DFT results

- Bi2O3 (space group R3m): r2SCAN formation energy -0.96 eV per atom [measured: Bi2O3 (P21/c): formation enthalpy = -137.8 kcal/mol, or -1.195 eV/atom]
- Cu2S (space group P6122), no spin: r2SCAN+rVV10 formation energy -0.15 eV per atom [measured: Cu2S (P21/c): formation enthalpy = -19 kcal/mol (crystalline, from alpha sulfur)]
- GdIrSi (space group P213): r2SCAN formation energy -1.04 eV per atom
- LiBe4H5(BH4)4 (space group P-4): r2SCAN formation energy -0.16 eV per atom
- Y2(BF4)F5 (space group P21/m): r2SCAN+rVV10 formation energy -3.96 eV per atom
- ordered W0.5Mo0.5O3 (space group P212121): HSE06 formation energy -1.98 eV per atom
- Tc5RuSb (space group Pbcm), without spin polarization: r2SCAN formation energy 0.01 eV per atom
- FeCrTe5 (space group Pnnm): r2SCAN+rVV10 formation energy -0.18 eV per atom
- Al5O3F9 (space group R-3c): r2SCAN formation energy -3.58 eV per atom
- AgBiRuO4 (space group P21): r2SCAN+rVV10 formation energy -1.03 eV per atom
- Ru3Bi5 (space group P-1): r2SCAN+rVV10 formation energy 0.06 eV per atom
- Rb2ZnSb2Te5 (space group C2/m): HSEsol formation energy -0.57 eV per atom
- Mn2Rh2S5 (space group C2/c): r2SCAN+rVV10 formation energy -0.80 eV per atom
- YSbS3 (space group Pnma), no spin: r2SCAN+rVV10 formation energy -1.30 eV per atom
- Sr2AlS3 (space group Pmc21): r2SCAN formation energy -1.82 eV per atom
- Mo3PN4 (space group P63/mcm): r2SCAN+rVV10 formation energy -0.34 eV per atom
- Ba3In2Sb4 (space group Pnma), without spin polarization: r2SCAN formation energy -0.82 eV per atom
- ScCrTaO7 (space group P-1): r2SCAN+rVV10 formation energy -2.78 eV per atom
- WMo2N3 (space group P3m1): r2SCAN formation energy -0.47 eV per atom
- Ti3Nb2Mn5 (space group I4/m): r2SCAN formation energy -0.07 eV per atom
- MnFe3O2(PO4)2 (space group P21/c): r2SCAN+U formation energy -2.15 eV per atom
- MgSc3GeN5 (space group Pm): r2SCAN formation energy -1.52 eV per atom
- FeScTaO5 (space group Cc): r2SCAN+U formation energy -3.01 eV per atom
- MgRu3Sb3 (space group P1): r2SCAN+rVV10 formation energy -0.19 eV per atom